DFT results

Within PBEsol, the (101) surface of Mg4FeRh5 [P4/mmm] (12.0 Å film) is found to have a surface energy σ of 2.08 J/m2.